Calculated properties

| Crystal | Symmetry | System | Method | Remark | Result |
|---|---|---|---|---|---|
| RbGeVCl6 | P312, #149 | - | MACE-MPA-0+D3(BJ) (machine-learned potential) | without LO-TO splitting | highest Γ-point phonon frequency 289 cm⁻¹ |
| WMnPd14 | P4/mmm, #123 | - | HSE06 | - | density of states N(E) averaged over approximately EF ± 0.4 eV 0.619 states/eV per atom; spin polarization near the Fermi level -14.36 %; highest spin magnetic moment among all atomic sites 4.451 μB |
| VMoMnFeAl | R3m, #160 | (11-20)-oriented surface, 6.1 Å film | r²SCAN | - | mean distance to the closest neighbouring atom 2.382 angstrom; distance between the top and bottom atomic planes of the slab 4.469 angstrom; minimum interatomic distance 2.318 angstrom |
| YB | Cmcm | neutral H interstitial, 36-atom cell, B-rich | LDA | doubtful: it includes the strain energy of another functional's geometry | ΔEf -1.0 eV |
| ZrPd5In4 | P4/mmm, #123 | (110)-oriented surface, 9.4 Å film | HSE06 | - | workfunction 4.3 eV |
| MoCr4 | I4/m, #87 | - | WC | doubtful: it includes the strain energy of another functional's geometry | formation energy from the elements 0.1 eV per atom |
| H2MnOCl2 | Pnma, #62 | (100)-oriented surface, 13.3 Å film | HSE06 | - | magnetic moment per atom 0.8 μB per atom |
| AgCdGaTe3 | Cm | Au substituting for Ag, 1 in 6 | r²SCAN | - | unit cell dimension a 14.89 angstrom; b-axis lattice constant 4.466 angstrom; c-axis length 6.447 angstrom; average distance from the dopant site to its 4 nearest neighbors 2.746 angstrom; relative change in mean atomic volume -0.244 % |
| Rb2AgCoCl6 | Fm-3m | - | DD-r²SCANH | doubtful: the k-points may have missed a band edge, or a crossing of bands | computed maximum bandgap in the neighbourhood of the Fermi energy 3.170 eV; computed E_LUMO − E_HOMO 3.170 eV |
| K2NaCrH6 | Fm-3m, #225 | (110)-oriented surface, 11.4 Å film | r²SCAN | - | distance between the top and bottom atomic planes of the slab 10.77 angstrom; minimum interatomic distance 1.696 angstrom |
| Zr4NiCu | I422, #97 | - | r²SCAN | - | unit cell dimension a 6.575 angstrom; c-axis length 5.172 angstrom; calculated density 7.236 g cm⁻³; mean distance to the closest neighbouring atom 2.719 angstrom; minimum interatomic distance 2.586 angstrom |
| MgInCl3 | Pm-3m, #221 | neutral Cl_In defect, 40-atom cell, from the pure elements | GGA-PBEsol | doubtful: the cell's symmetry or starting geometry may have kept it from a lower structure | ΔEf 3.2 eV |
| 1T-TiSe2 | - | Si_Se defect, 1 in 18 | rev-vdW-DF2 | - | density of states N(E) averaged over approximately EF ± 0.4 eV 0.431 states/eV per atom |
| BaCoTe2O8 | C2/m | - | r²SCAN | - | formation energy from the elements -1.4 eV per atom |
| CsCl-type AgCd | - | (110)-oriented surface, 14.1 Å film | LDA | doubtful: the cells may differ in a second way, such as a distortion that only some of them made, so their differences needn't come from the stated change | workfunction 4.7 eV |
| Zr2TiN | P63/mmc | (11-20) surface, 4.8 Å film | GGA-PBEsol | - | density of states N(E) averaged over approximately EF ± 0.2 eV 1.260 states/eV per atom |
| Y2IrSi | Amm2, #38 | (010)-oriented surface, 4.1 Å film | r²SCAN | - | workfunction 3.0 eV |
| Y3PdAg2 | P4/mmm, #123 | (110)-oriented surface, 7.5 Å film | HSEsol | doubtful: it includes the strain energy of another functional's geometry | surface energy 1.1 J m-2 |
| Rb4InGa5 | Imm2 | - | PET-OMat-S (machine-learned potential) | - | highest Γ-point phonon frequency of the simulation cell 227.8 cm⁻¹ |
| Nb2WMo4 | R3m, #160 | vanadium on the molybdenum site (next to 4 Mo and 4 Nb), 1 in 16 | HSE06 | doubtful: it includes the strain energy of another functional's geometry | substitutional energy 0.0 eV |
| CsRbAgSb | P21/m, #11 | Ba_Rb defect, 1 in 8 | HSE06 | - | computed maximum bandgap in the neighbourhood of the Fermi energy 1.557 eV; computed E_LUMO − E_HOMO 0.000 eV |
| Ta4Ir5 | I4/mmm, #139 | - | LDA | - | density of states N(E) averaged over approximately EF ± 0.4 eV 0.658 states/eV per atom |
| Ti2GeN | P63/mmc, #194 | Bi_Ti defect, 25% Bi | HSEsol | - | density of states N(E) averaged over approximately EF ± 0.4 eV 0.362 states/eV per atom |
| CdZn2O3 | Pm, #6 | Fe_Zn defect (site 2 of 4), 1 in 8 | RS-DDH | doubtful: the moment doesn't fit the electron count, so bands are partly filled on this k-mesh | computed maximum bandgap in the neighbourhood of the Fermi energy 1.026 eV; computed E_LUMO − E_HOMO 0.000 eV; total spin moment ms of the cell 4.25 μB; highest spin magnetic moment among all atomic sites 3.577 μB |
| CaPt2GaSi | P4/nmm, #129 | (100)-oriented surface, 4.1 Å film | HSE06 | doubtful | density of states N(E) averaged over approximately EF ± 0.2 eV 0.406 states/eV per atom |
| Pt3Ag5 | P4/mmm | Cd substituting for Ag (site 2 of 3), 1 in 20 | r²SCAN+SOC | doubtful | density of states N(E) averaged over approximately EF ± 0.4 eV 0.648 states/eV per atom |
| Mg2LaZn2 | - | (100) surface slab, about 9 Å thick (on the ordered crystal's own axes) | LDA | - | computed bandgap energy 0.0 eV |
| MoN | P63/mmc, #194 | Lu_Mo defect (site 1 of 2), 1 in 16 | SCAN | - | density of states N(E) averaged over approximately EF ± 0.4 eV 0.379 states/eV per atom |
| SrZnBiH | P3m1, #156 | (11-20)-oriented surface, 9.0 Å film | HSE06 | - | distance between the top and bottom atomic planes of the slab 8.947 angstrom; minimum interatomic distance 1.626 angstrom |
| Ca2Rh2In7Sn | Cm | far pair | r²SCAN | - | density of states N(E) averaged over approximately EF ± 0.4 eV 0.247 states/eV per atom |
| W2P3 | C2/m, #12 | (001)-oriented surface, 7.6 Å film | r²SCAN+D3(BJ)-ATM+SOC | - | density of states N(E) averaged over approximately EF ± 0.2 eV 0.526 states/eV per atom |
| YSc4InN6 | Pm, #6 | C_N defect (next to 1 In, 3 Sc and 2 Y), 1 in 12 | r²SCAN | - | unit cell dimension a 5.646 angstrom; b-axis lattice constant 3.269 angstrom; c-axis length 7.975 angstrom; average distance from the dopant site to its 6 nearest neighbors 2.331 angstrom; relative change in mean atomic volume 1.023 % |